MACE-MPA-0 (machine-learned potential) run on SnCSi in P3m1, neutral C vacancy (next to 1 Si), 24-atom cell, from the pure elements finished: formation enthalpy = 0.24 eV
DFT-PBE run on Cd4SeTe3(11-20) slab in R3m, 9.2 Å film finished: surface energy = 0.19 J m-2